DFT results

Within r2SCAN meta-GGA, KBeCl2F (space group Pnma) is found to have a formation energy of -2.46 eV per atom.